{"formula": "W7Sc2", "sg": "I4/mmm, tetragonal", "xc": "r2SCAN+rVV10", "shear modulus G [GPa]": 99, "Young's modulus E [GPa]": 250}
{"formula": "Sn4Au3Mn", "sg": "P-3m1, trigonal", "xc": "r²SCAN", "total magnetic moment per atom [μB/atom]": 0.48}